First-principles data

r²SCAN gives orthorhombic AuPd14Sb (No. 38) a number of 4d electrons per palladium atom in filled states of 9.3, an occupied Pd 4d band center relative to the Fermi level of -2.45 eV, a number of 5d electrons per gold atom in filled states of 9.7, an occupied Au 5d band center relative to the Fermi level of -4.53 eV, a number of 5s electrons per antimony atom in filled states of 1.6 and an occupied Sb 5s band center relative to the Fermi level of -10.22 eV.

r2SCAN+rVV10 predicts that rhombohedral HoTe2Tl (No. 166) has a number of 6s electrons per thallium atom in filled states of 1.9, an occupied Tl 6s band center relative to the valence band maximum of -5.52 eV, a number of 6p electrons per thallium atom in filled states of 1.0, a number of 5d electrons per holmium atom in filled states of 1.9, a number of 5s electrons per tellurium atom in filled states of 1.7 and an occupied Te 5s band center relative to the valence band maximum of -11.36 eV.

r2SCAN+rVV10 predicts that monoclinic K2Ni(C4O2S2)2·2H2O (No. 14) has a number of 3p electrons per potassium atom in filled states of 6.0, an occupied K 3p band center relative to the valence band maximum of -12.76 eV, a number of 3d electrons per nickel atom in filled states of 8.7, an occupied Ni 3d band center relative to the valence band maximum of -1.41 eV, a number of 1s electrons per hydrogen atom in filled states of 0.4 and an occupied H 1s band center relative to the valence band maximum of -8.36 eV.

r2SCAN+rVV10 predicts that triclinic C8H13CdCl2N5O4 (No. 2) has a number of 2p electrons per nitrogen atom in filled states of 3.6, an occupied N 2p band center relative to the valence band maximum of -5.14 eV, a number of 1s electrons per hydrogen atom in filled states of 0.6, an occupied H 1s band center relative to the valence band maximum of -6.44 eV, a number of 3p electrons per chlorine atom in filled states of 5.7 and an occupied Cl 3p band center relative to the valence band maximum of -1.76 eV.

r2SCAN+rVV10 gives cubic AlOSr3 (No. 221) a number of 3p electrons per aluminum atom in filled states of 3.5, an occupied Al 3p band center relative to the Fermi level of -0.75 eV, a number of 2p electrons per oxygen atom in filled states of 5.4 and an occupied O 2p band center relative to the Fermi level of -4.06 eV.

r2SCAN+U gives orthorhombic BaFe2NdO5 (No. 51) a number of 2p electrons per oxygen atom in filled states of 5.1 and an occupied O 2p band center relative to the valence band maximum of -3.46 eV.

r²SCAN predicts that orthorhombic PScV (No. 62) has a number of 3d electrons per scandium atom in filled states of 2.1, an occupied Sc 3d band center relative to the Fermi level of -2.04 eV, a number of 3d electrons per vanadium atom in filled states of 4.1, an occupied V 3d band center relative to the Fermi level of -1.52 eV, a number of 3p electrons per phosphorus atom in filled states of 3.9 and an occupied P 3p band center relative to the Fermi level of -4.10 eV.

r²SCAN gives orthorhombic Al2Ca3Ge3 (No. 63) a number of 3p electrons per aluminum atom in filled states of 2.2, an occupied Al 3p band center relative to the Fermi level of -4.28 eV, a number of 4s electrons per germanium atom in filled states of 1.5, an occupied Ge 4s band center relative to the Fermi level of -8.43 eV, a number of 4p electrons per germanium atom in filled states of 3.6 and an occupied Ge 4p band center relative to the Fermi level of -2.55 eV.

r²SCAN gives rhombohedral AgMgPtSr (No. 160) a number of 5d electrons per platinum atom in filled states of 9.5, an occupied Pt 5d band center relative to the Fermi level of -2.72 eV, a number of 4d electrons per silver atom in filled states of 9.9 and an occupied Ag 4d band center relative to the Fermi level of -5.19 eV.

r2SCAN+U predicts that monoclinic CaFeSiO4·H2O (No. 9) has a number of 2p electrons per oxygen atom in filled states of 5.2 and an occupied O 2p band center relative to the valence band maximum of -4.26 eV.

r²SCAN predicts that hexagonal IrN3Sr3 (No. 176) has a number of 5d electrons per iridium atom in filled states of 7.1, an occupied Ir 5d band center relative to the Fermi level of -4.25 eV, a number of 2p electrons per nitrogen atom in filled states of 4.4 and an occupied N 2p band center relative to the Fermi level of -3.59 eV.

r²SCAN predicts that tetragonal H5Rb3Zn (No. 140) has a number of 4p electrons per rubidium atom in filled states of 6.0, an occupied Rb 4p band center relative to the valence band maximum of -10.71 eV, a number of 3d electrons per zinc atom in filled states of 10, an occupied Zn 3d band center relative to the valence band maximum of -5.64 eV, a number of 1s electrons per hydrogen atom in filled states of 1.6 and an occupied H 1s band center relative to the valence band maximum of -1.69 eV.